First-principles data

Within LDA, the (010) surface plane of Zr3Ti2N5 [Immm] (d_slab = 6.7 Å) (remark: doubtful) is found to have a N(E) within ~0.2 eV of E_F of 0.440 states/eV per atom.